Calculated properties

Formula	Space group	System	Method	Remark	Result
electron-impact dissociative attachment of WCl2Br3 gas forming WCl2Br2 and Br⁻	-	-	CCSD(T)//ωB97X-D3(BJ)	not checked against measurements; some of this molecule's thresholds have a large triples correction	minimum energy thermochemically required for the reaction at 0 K -1.21 eV
monoclinic zirconia	P21/c	Tc incorporated on the Zr sublattice (TcZr), charge -1, spin 1, about C1 symmetry, nucleus: O with 3 Zr at 2.13 to 2.25 Å and 1 Tc at 2.22 Å, 2.22 Å from the atom with the most spin	DD-PBE0 on HSE06 geometries	-	isotropic part of the ¹⁷O hyperfine tensor -5.82 MHz; ¹⁷O anisotropic HFCC A_aniso (A∥ = A_iso + 2A_aniso) -1.94 MHz; eQV_zz/h at the ¹⁷O nucleus -1.51 MHz; local spin population from Voronoi analysis 0.028 electrons